DFT results

CF4 on substrate-free graphene, molecularly adsorbed at 0.77 per nm² by RPBE-D3//r2SCAN+rVV10 (remark: not checked against measurements) => electronic adsorption energy ΔE_ads, exothermic negative -0.12 eV
atomic F adsorbed on Ir(211) precovered with 5.5 F per nm², 1.09 nm² cell by optB88-vdW//rev-vdW-DF2 (remark: the same calculation in rev-vdW-DF2 missed its lab check on clean surfaces) => adsorbate binding energy (negative = attractive) -3.45 eV, change in adsorbate binding energy from the clean surface (positive = weakened, negative = strengthened) 0.77 eV
H2O adsorption on GaN(0001) with Cl coverage of three quarters relative to the top Ga atoms, molecularly adsorbed at 0.95 per nm² by RPBE-D3//r2SCAN+rVV10 (remark: not checked against measurements; distant slab atoms move, so it may depend on the cell's size; the slab has an unscreened polarization field) => electronic adsorption energy ΔE_ads, exothermic negative -0.69 eV
TaI5 adsorbed on the hydroxylated (0001) surface of α-Al2O3, with 15.3 bridging OH groups per nm², molecularly adsorbed at 0.73 per nm² by RPBE-D3//r2SCAN+rVV10 (remark: not checked against measurements; a bond of the surface opens) => electronic adsorption energy ΔE_ads, exothermic negative -1.54 eV
SnI4-adsorbed α-cristobalite SiO2 (101) surface, 4.9 single silanol groups/nm², molecularly adsorbed at 0.61 per nm² by rev-vdW-DF2//r2SCAN+rVV10 (remark: the same calculation in r2SCAN+rVV10 missed its lab check) => electronic adsorption energy ΔE_ads, exothermic negative -0.59 eV
SiH2Cl2 adsorbed on a free monolayer of MoS2, with one top S in 16 missing, coverage 0.72 per nm², intact by HSE06-D3//r2SCAN+rVV10 (remark: not checked against measurements) => electronic adsorption energy ΔE_ads, exothermic negative -0.58 eV
adsorbed chlorine atom on Si-terminated TiSi2(111) (C54 phase) in the presence of 8.8 preadsorbed Si atoms per nm², surface cell area 1.36 nm² by rev-vdW-DF2 (remark: this method missed its lab check on clean surfaces) => adsorbate binding energy (negative = attractive) -3.26 eV, change in adsorbate binding energy from the clean surface (positive = weakened, negative = strengthened) 0.03 eV
EtOH adsorbed on bare monoclinic HfO2(-111), coverage 0.76 per nm², intact by RPA+rSE@PBEsol//r2SCAN+rVV10 (remark: not checked against measurements) => electronic adsorption energy ΔE_ads, exothermic negative -1.58 eV
SiH2(NHtBu)2 adsorbed on fluorinated wurtzite ZnO(10-10), with 11.9 F per nm², molecularly adsorbed at 0.50 per nm² by HSE06-D3//r2SCAN+rVV10 (remark: not checked against measurements; the surface is metastable, as it has a lower form; a bond of the surface opens) => electronic adsorption energy ΔE_ads, exothermic negative -1.60 eV
1,3-dimethylimidazol-2-ylidene adsorbed on amorphous Si2N2O with 1.7 NH2, 3.4 OH and 3.4 NH per nm², molecularly adsorbed at 0.85 per nm² by ωB97M-V//r2SCAN+rVV10 (remark: not checked against measurements; one small patch, and a learned potential made the glass; the surface is metastable, as it has a lower form) => electronic adsorption energy ΔE_ads, exothermic negative -1.00 eV
SiCl4 adsorbed on Si(100)-(2×1), with one OH and one H on each dimer, and every OH on the same side of the row, coverage 0.85 per nm², intact by r2SCAN+rVV10 (remark: not checked against measurements) => electronic adsorption energy ΔE_ads, exothermic negative -0.36 eV
MoO2Cl2 adsorbed on Mo(110) with a precoverage of 7.1 CH3 nm⁻², surface cell area 1.12 nm² by r2SCAN+rVV10//rev-vdW-DF2 (remark: the same calculation in rev-vdW-DF2 missed its lab check on clean surfaces) => adsorbate binding energy (negative = attractive) -3.36 eV
MoF4 bound to the silicon-terminated (10-11) face of hexagonal-phase MoSi2 by RPBE//rev-vdW-DF2 (remark: the same calculation in rev-vdW-DF2 missed its lab check; the surface itself rearranges) => adsorbate binding energy (negative = attractive) -1.17 eV, ΔEf (vs. Mo(s), HF(g), H2(g)) -1.20 eV
SiMe3(NMe2) adsorbed on θ-TaN(0001), with a full layer of NH in the places of the next N, molecularly adsorbed at 1.12 per nm² by vdW-DF2 (remark: not checked against measurements; an idealized termination) => electronic adsorption energy ΔE_ads, exothermic negative -0.61 eV
SiBr4 adsorbed on Ru(0001) precovered with 1 ML H in fcc hollows, molecularly adsorbed at 0.99 per nm² by rev-vdW-DF2 (remark: not checked against measurements) => electronic adsorption energy ΔE_ads, exothermic negative -0.44 eV
ZrCp(NMe2)3 adsorbed on bare Rh(111), coverage 1.01 per nm², intact by vdW-DF2 (remark: the same calculation in r2SCAN+rVV10 missed its lab check) => electronic adsorption energy ΔE_ads, exothermic negative -1.65 eV